At the HSE06 on r2SCAN geometries level, a Zn atom (bonded to 3 O and 1 H; to 4 O without the defect; 1.72 Å from the defect) at an O vacancy holding one H (charge +1; as H on metal; the missing O was bonded to 2 Ga and 2 Zn; nearest metals Zn at 1.7 Å, Ga at 1.7 Å, Ga at 2.3 Å, Zn at 2.6 Å and Zn at 3.6 Å) in InGaZnO₄ in the amorphous state (remark: such values missed their lab check; a learned potential made the glass) shows a quadrupole coupling C_Q of ⁶⁷Zn of 30.3 MHz.